Relaxed structures from a DFT study of interstitial F near the interface of amorphous Al2O3 on amorphous InGaZn4O7

They can include metastable forms and reference structures, such as a clean host or a free molecule. Learned potentials proposed many of the starting structures, and made any amorphous part.

A periodic cell (Al104FGa22In22O310Zn88, net moment 1 μB), relaxed in HSE06:
547
Lattice="11 11 0 -11 11 0 0 0 25.5228" pbc="T T T"
Zn 3.571 4.389 0.038
Al -7.372 12.347 0.026
Al 3.63 12.352 0.024
Zn 3.575 15.393 0.034
Zn 0.563 1.339 0.185
O -2.433 7.759 0.169
Zn 0.563 12.34 0.181
O -5.481 14.878 0.167
O 5.524 14.887 0.164
O -2.429 18.763 0.172
Al -0.299 4.585 0.326
Al -0.3 15.587 0.326
Zn 2.242 6.984 0.372
Zn -0.476 7.91 0.414
Zn -5.904 8.634 0.365
Zn 5.098 8.643 0.366
Zn 2.247 17.979 0.358
Zn -0.473 18.902 0.42
Ga -4.346 11.5 0.499
Ga 6.657 11.504 0.494
O -3.984 9.732 0.567
O 7.016 9.735 0.564
In -3.419 5.824 0.664
In -3.412 16.832 0.661
O -7.792 8.842 0.765
O 3.211 8.848 0.774
O 3 5.612 1.421
O -4.982 7.199 1.418
O 6.018 7.207 1.417
Zn -2.375 13.304 1.412
Zn 8.624 13.302 1.418
O 3.001 16.614 1.416
O -7.048 12.864 1.685
O 3.957 12.867 1.684
O -0.562 1.555 1.823
O -0.565 12.555 1.818
O -3.232 3.987 2.059
O -0.124 4.476 2.109
O 0.875 7.602 2.082
In -3.253 8.45 2.104
In 7.748 8.458 2.104
O -4.125 12.367 2.102
O 6.875 12.365 2.099
O -3.231 14.989 2.051
O -0.13 15.479 2.108
O 0.869 18.6 2.079
In -5.282 14.196 2.257
In 5.716 14.195 2.263
Zn 4.465 6.527 2.368
Zn 4.465 17.52 2.374
Zn 1.365 5.701 2.567
O -2.326 6.591 2.555
Zn -8.641 8.906 2.602
Zn 2.364 8.906 2.611
Zn 1.366 16.7 2.559
O -2.33 17.595 2.551
Zn -0.29 10.895 2.791
Zn 10.721 10.897 2.804
O -1.47 9.355 2.943
O -1.471 20.364 2.947
O -9.322 10.688 3.015
O 1.671 10.686 3.021
Ga -7.95 11.959 3.038
Ga 3.045 11.961 3.03
Zn 0.33 13.795 3.146
Zn 0.334 2.795 3.15
O 4.871 4.877 3.299
O 4.858 15.869 3.306
Zn -0.522 7.681 3.513
Zn -0.524 18.686 3.513
In -2.07 4.822 3.639
O -7.213 7.912 3.605
O 3.786 7.907 3.617
O -4.051 9.573 3.63
O 6.947 9.577 3.631
In -2.071 15.825 3.632
O 2.176 2.448 3.79
O -6.596 11.01 3.819
O 4.393 11.016 3.822
Zn -4.691 11.638 3.842
Zn 6.3 11.642 3.844
O 2.173 13.448 3.781
O 1.95 5.46 4.442
Zn -5.728 8.943 4.429
Zn 5.274 8.941 4.431
O -5.472 13.54 4.354
O 5.552 13.537 4.354
O 1.946 16.46 4.434
In 3.437 3.862 4.616
Ga -2.371 9.993 4.592
Ga 8.629 10.002 4.591
In 3.42 14.856 4.638
O -0.8 3.393 4.679
O -0.807 14.393 4.671
Zn -5.259 5.704 4.835
O 0.905 8.361 4.845
O -0.75 11.15 4.775
O 10.259 11.155 4.787
Zn -5.263 16.726 4.83
O 0.904 19.366 4.835
O -1.047 6.297 5.027
O -1.055 17.299 5.019
Zn 2.599 7.312 5.076
Zn 2.591 18.31 5.054
Zn -10.019 10.303 5.242
Zn 0.979 10.302 5.204
O -3.431 5.011 5.278
O -3.44 16.017 5.266
O -3.346 11.408 5.355
O 7.656 11.416 5.352
O -4.675 7.362 5.549
O 6.327 7.372 5.563
In 0.374 4.828 5.733
Zn -6.741 11.49 5.697
Zn 4.227 11.479 5.705
In 0.37 15.827 5.725
O -2.101 8.613 5.785
O -2.095 19.62 5.781
Ga -2.904 6.847 5.907
Zn -1.608 12.542 5.922
Zn 9.399 12.541 5.932
Ga -2.899 17.853 5.897
O 4.626 4.64 6.077
O 4.634 15.619 6.083
O -5.952 9.738 6.192
O 5.035 9.741 6.181
O -8.591 11.244 6.175
O 2.379 11.215 6.183
In -4.572 14.226 6.175
In 6.433 14.205 6.187
In -0.276 7.908 6.575
O 1.785 14.581 6.649
In -0.272 18.923 6.571
O 1.785 3.6 6.68
O 3.229 18.722 6.823
O 3.212 7.724 6.857
Zn -4.396 10.795 6.904
Zn 6.587 10.809 6.887
Zn 1.511 1.675 6.999
O -5.636 12.458 7.007
O 5.338 12.455 7.008
Zn 1.489 12.651 7.017
O -2.835 13.467 7.133
Zn -5.698 8.116 7.215
Zn 5.298 8.145 7.238
O 8.168 13.441 7.156
O 0.527 6.143 7.438
O 0.704 9.459 7.45
Zn -8.202 9.595 7.402
Zn 2.746 9.598 7.435
O 0.538 17.16 7.409
O 0.746 20.486 7.4
O -0.305 1.484 7.582
O -0.337 12.47 7.569
O -2.301 6.876 7.726
O -2.301 17.879 7.716
Zn 4.664 5.129 7.962
Zn 4.675 16.1 7.972
Zn 2.292 6.79 8.246
O -4.773 15.041 8.191
O 6.253 15.037 8.196
Zn 2.318 17.772 8.209
O -4.273 9.649 8.447
O 6.685 9.626 8.406
Ga 1.946 3.839 8.534
O -5.42 6.748 8.523
O 5.577 6.762 8.543
Zn -1.312 13.858 8.544
Ga 1.963 14.816 8.511
Zn -1.32 2.841 8.56
Zn -0.026 10.817 8.6
Zn -6.77 12.182 8.557
Zn 4.223 12.181 8.584
Zn 0.04 21.825 8.585
O 2.513 13.08 8.824
Zn -4.021 13.365 8.793
Zn 6.975 13.368 8.831
Zn -3.711 16.608 8.829
Zn -3.7 5.613 8.855
O -7.18 10.306 8.908
O 3.794 10.294 8.933
O -8.457 13.114 8.855
Zn -0.766 5.699 8.991
Zn -0.755 16.715 8.955
O 3.099 5.121 9.113
In -2.707 8.502 9.096
In 8.226 8.48 9.082
O 3.094 16.115 9.079
O -2.218 15.467 9.348
O -2.22 4.437 9.391
O 0.39 14.993 9.415
O 0.396 4 9.473
O 9.479 10.058 9.569
O -1.556 10.123 9.676
O 2.379 18.708 9.839
O 2.313 7.682 9.896
O -5.343 12.424 9.927
O 5.68 12.366 9.933
Zn -5.312 10.248 10.098
Zn 5.636 10.217 10.079
O -2.463 13.048 10.074
O 8.566 12.991 10.085
O -9.863 10.922 10.214
O 1.11 10.935 10.184
O -0.6 7.113 10.295
O -0.502 18.099 10.281
O -3.499 7.1 10.39
Zn -5.514 7.268 10.381
Zn 5.51 7.264 10.417
O -3.477 18.052 10.398
In -8.17 9.59 10.658
In 2.784 9.579 10.687
Ga 8.516 11.275 10.706
Ga -2.452 11.381 10.829
In -8.863 12.657 10.903
In 2.083 12.658 10.915
Ga 1.031 7.242 11.101
Ga -2.587 14.676 11.111
Ga 1.147 18.199 11.069
Ga -2.584 3.65 11.153
Zn 3.445 5.118 11.208
O -6.253 8.843 11.231
O 4.71 8.825 11.238
Zn 3.486 16.036 11.245
Zn -0.277 20.737 11.219
O 7.186 10.233 11.277
O 3.649 14.127 11.299
Zn -0.255 9.958 11.353
O -3.871 10.457 11.405
Ga 5.369 13.426 11.424
Ga -5.634 13.499 11.378
O -7.346 14.183 11.444
O -4.404 14.889 11.389
O 6.597 14.856 11.39
Zn 0.403 15.387 11.383
Zn 0.361 4.347 11.453
Zn -2.091 7.016 11.736
Zn -2.018 17.914 11.694
O -7.538 11.303 11.774
O -1.405 15.923 11.849
O -1.423 4.931 11.911
O -6.075 6.135 11.939
O 3.248 11.237 11.886
O 4.919 6.127 11.959
O 1.146 8.805 12.045
O 1.204 19.775 12.01
O 0.681 2.532 12.108
O 1.648 5.747 12.105
O 9.743 11.169 12.072
O -1.187 11.454 12.139
O 1.736 16.726 12.069
O 0.738 13.654 12.154
O -1.622 8.728 12.635
O -1.605 19.57 12.642
O -2.443 2.533 12.829
Zn -4.545 5.303 12.776
Zn -4.547 16.301 12.801
Ga -0.812 1.684 12.884
O -2.525 13.633 12.899
Zn -6.279 7.851 12.972
Zn 4.688 7.852 12.991
Zn -3.3 9.615 13.039
Zn 7.759 9.587 13.018
O 5.391 12.595 13.065
O -5.408 12.657 13.148
Ga -0.788 12.981 13.118
Al -6.929 11.55 13.369
Al 3.992 11.512 13.428
O -3.049 6.379 13.543
O -3.018 17.21 13.639
Zn -0.021 8.732 13.715
Zn 0.027 19.574 13.662
Zn -1.262 5.529 13.792
Zn -1.317 16.321 13.805
O 2.954 7.511 13.889
O 2.999 18.57 13.878
Al 1.87 6.085 14.022
Al 2.073 17.048 14.035
F 2.967 4.595 14.098
O 6.318 8.314 14.088
O -4.719 8.396 14.11
Ga -3.848 13.399 14.125
Zn 1.625 13.72 14.12
Zn 1.457 2.613 14.166
O -7.897 12.731 14.155
Zn 4.494 14.037 14.195
Zn -6.577 14.124 14.197
O 2.853 15.406 14.222
O 0.274 17.683 14.244
O 0.409 4.321 14.34
O 0.195 6.878 14.332
O 4.213 9.958 14.348
O -6.815 10.064 14.345
O 3.132 12.588 14.447
O -0.411 14.792 14.387
O -4.798 15.045 14.389
O 6.345 15.117 14.402
O -0.073 1.41 14.505
O 0.18 12.309 14.461
Ga 7.84 14.009 14.464
O 7.259 10.574 14.643
O -3.807 10.682 14.632
O 1.208 20.743 14.744
Al 2.846 8.911 14.947
Al -8.187 8.982 14.914
O 1.264 9.694 14.856
O -1.713 4.061 14.979
Al -3.481 7.38 14.968
Al -3.445 18.332 14.964
Al 5.79 9.766 15.241
Al -5.251 9.812 15.268
Al -10.692 11.062 15.539
Al 0.405 11.062 15.589
O -3.182 12.899 15.792
O 1.879 5.939 15.937
O -2.062 7.94 15.865
O 7.882 12.874 15.915
O -2 18.852 15.855
Al -0.222 3.931 16.049
O 9.716 10.432 16.003
O -1.255 10.473 15.98
Al -2.861 11.186 15.999
Al 8.105 11.159 16.027
O 4.379 16.703 16.024
O 1.887 16.997 15.981
O 4.368 5.646 16.075
Al 0.316 6.758 16.138
Al -0.189 14.793 16.101
Al 3.03 15.425 16.125
Al -5.042 15.815 16.076
Al 5.941 15.822 16.086
Al 0.267 17.704 16.056
O -4.199 6.42 16.228
O -6.466 14.207 16.192
O 4.676 14.265 16.191
O -4.202 17.406 16.232
O 1.586 3.275 16.259
Al 3.02 4.418 16.32
O 1.537 14.283 16.262
O 3.171 8.378 16.595
O -7.852 8.485 16.552
O -5.676 11.192 16.575
O 5.378 11.18 16.564
O -0.837 16.446 16.607
O -4.717 8.914 16.706
O 6.28 8.884 16.709
O -0.746 5.561 16.793
O -3.527 4.204 17.002
Al -1.265 9.001 16.968
O -10.029 11.58 16.99
O -3.563 15.19 16.987
O 0.354 19.202 17.032
Al -1.261 19.955 16.97
O 0.359 8.26 17.078
O 0.934 11.575 17.102
Al 4.918 12.791 17.135
Al -6.151 12.777 17.187
O -1.125 13.924 17.242
O -1 2.992 17.293
Al 3.558 6.541 17.444
Al 3.521 17.471 17.414
Al 1.626 2.033 17.547
Al 1.679 13.029 17.525
Al -2.999 13.567 17.523
Al -2.346 5.387 17.605
Al 8.059 13.595 17.582
Al -2.378 16.369 17.565
O -3.263 10.987 17.734
Al -4.562 7.463 17.788
Al 6.45 7.465 17.805
O 7.746 10.923 17.77
Al 1.933 19.675 17.816
Al 1.942 8.687 17.856
O 3.342 12.56 17.948
O 3.103 15.72 17.931
O 3.1 4.773 18.035
Al -4.919 10.238 17.98
Al 6.081 10.226 17.983
O -7.71 12.547 17.988
O -4.805 13.373 18.219
O 6.239 13.362 18.24
O -5.968 6.579 18.445
O 5.049 6.585 18.471
O -3.206 6.598 18.579
O 2.42 7.213 18.634
O -3.184 17.597 18.563
O 2.429 18.212 18.607
O -1.495 9.442 18.679
O -1.46 20.415 18.68
O -8.8 10.049 18.844
O 2.255 10.059 18.856
O 1.13 13.948 18.927
O 1.162 2.944 18.981
O 8.891 12.868 19.047
Al -0.728 3.098 19.116
O -4.977 8.828 19.097
O 6.028 8.822 19.109
O -2.176 12.895 19.061
Al -0.763 14.073 19.095
O -1.802 15.574 19.118
O -1.837 4.555 19.164
Al -2.046 11.138 19.236
Al 8.961 11.11 19.232
O -5.904 11.143 19.322
O 5.109 11.137 19.327
Al -7.672 11.334 19.267
Al 3.354 11.374 19.263
Al 2.534 15.186 19.486
Al 2.537 4.188 19.577
Al -5.223 14.11 19.745
Al 5.761 14.107 19.741
O -4.542 4.702 20.075
O 1.139 5.314 20.09
Al -5.797 5.941 20.08
Al 5.205 5.938 20.105
Al -0.979 8.514 20.071
O -7.011 14.111 20.143
O 3.965 14.107 20.115
O -4.525 15.706 20.069
O 1.158 16.297 20.064
Al -0.967 19.498 20.082
Al -2.825 5.638 20.177
O 0.75 8.432 20.15
Al -2.799 16.629 20.16
O 0.757 19.4 20.173
Al 2.032 6.972 20.345
O 10.702 11.241 20.285
O -0.309 11.26 20.27
Al 2.051 17.961 20.325
Al -9.804 10.137 20.445
Al 1.198 10.166 20.428
O -1.652 7.006 20.475
O -1.652 17.996 20.478
Al -5.927 8.639 20.574
Al 5.069 8.645 20.583
O -3.221 10.819 20.562
O 7.788 10.826 20.57
O 3.584 16.581 20.631
O 3.586 5.578 20.66
O -8.527 11.399 20.811
O 2.464 11.441 20.8
Al -4.875 11.338 20.852
Al 6.13 11.346 20.854
O -0.445 14.028 20.934
O -0.449 3.032 20.956
O -7.658 8.329 20.97
O 3.339 8.33 20.983
O -5.122 7.155 21.196
O 5.871 7.158 21.212
O -5.047 13.063 21.157
O 5.922 13.066 21.159
Al 0.561 4.383 21.437
Al 0.589 15.363 21.415
Al -0.233 1.429 21.672
O -1.462 9.196 21.651
O -5.678 9.987 21.658
O 5.32 9.996 21.662
Al -0.238 12.432 21.671
O -1.465 20.185 21.655
Al -6.682 13.618 21.866
Al 4.273 13.631 21.855
O 2.181 3.784 22.033
O -2.626 5.568 22.039
O 2.203 14.764 22.037
O -2.617 16.549 22.03
O 1.849 6.653 22.146
O 1.856 17.637 22.132
Al -1.956 7.31 22.196
Al -2.574 10.495 22.231
Al 8.434 10.498 22.234
Al -1.961 18.297 22.199
O -10.03 10.068 22.38
O 0.964 10.087 22.364
Al 3.292 5.335 22.518
O -1.748 12.137 22.529
O 9.26 12.136 22.537
Al 3.297 16.334 22.503
Al -8.63 11.317 22.595
Al 2.364 11.328 22.59
Al -8.002 8.064 22.739
Al 2.998 8.067 22.753
O -7.011 12.142 22.777
O 3.975 12.151 22.782
O -6.269 15.077 22.83
O 4.727 15.082 22.819
O 1.093 1.619 22.927
O 1.08 12.626 22.933
O -0.219 4.835 22.97
O -3.354 7.945 23.009
O 7.647 7.928 23.021
O -4.141 11.317 23.004
O 6.862 11.323 23.005
O -0.199 15.81 22.954
Al -5.006 7.215 23.085
Al 5.988 7.215 23.097
O -6.769 6.822 23.157
O 4.226 6.821 23.174
O -0.548 7.505 23.278
Al -2.029 15.584 23.341
O -0.548 18.488 23.273
Al -2.045 4.599 23.35
Al -0.367 9.318 23.37
Al -5.911 10.56 23.384
Al 5.086 10.571 23.383
O -3.432 14.381 23.405
O 7.567 14.386 23.401
Al -0.367 20.302 23.375
O -7.718 9.84 23.479
O 3.274 9.846 23.482
Al -3.087 12.661 23.55
Al 7.917 12.667 23.549
Al 0.839 17.355 23.645
Al 0.832 6.364 23.656
Al 1.659 3.265 23.76
Al 1.654 14.273 23.763
O 8.984 9.946 23.897
O -2.018 9.952 23.896
Al -4.943 15.216 24.014
Al 6.052 15.219 24.004
O 2.284 5.089 24.085
O -5.232 8.864 24.088
O 5.766 8.868 24.086
O 2.29 16.093 24.079
O -4.447 5.878 24.216
O 1.954 7.872 24.222
O -4.453 16.877 24.226
O 1.955 18.867 24.206
Al -3.287 8.896 24.551
Al 7.713 8.895 24.551
O -7.971 13.736 24.749
O 3.023 13.741 24.754
Al -8.869 9.568 24.989
Al 2.133 9.575 24.998
O 0.404 3.164 25.085
O -1.916 4.743 25.129
O 0.313 9.542 25.08
O -5.941 11.408 25.082
O 5.059 11.413 25.079
O 0.402 14.166 25.089
O -1.912 15.747 25.119
O 0.312 20.529 25.083
O -2.975 12.477 25.272
O 8.029 12.481 25.272
O 0.353 6.155 25.418
O 0.359 17.151 25.411
O -8.817 11.322 25.468
O 2.185 11.326 25.482
